{"compound": "F2 Sn1", "space_group": "P4_12_12, no. 92", "system": "initial structure: P212121", "method": "PET-OMAD-S (machine-learned potential)", "E − E(P41212) [meV per atom]": 0.00}
{"compound": "O2 Si1", "space_group": "I4_1/amd, no. 141", "method": "RPBE", "remark": "doubtful: it includes the strain energy of another functional's geometry", "E − E(P41212) [meV per atom]": 336.7}
{"compound": "C1 O2", "space_group": "P4_2/mnm, no. 136", "method": "r2SCAN+D4", "remark": "doubtful: it includes the strain energy of another functional's geometry", "E − E(P41212) [meV per atom]": 1080}
{"compound": "beta-quartz GeO2", "method": "SevenNet-l3i5 (machine-learned potential)", "E − E(P41212) [meV per atom]": 57.25}